Compound & Space group & Method & Theoretical band-gap energy [eV] \\
\hline
CsHgRuBr₆ & C2 & HSE & 1.79 \\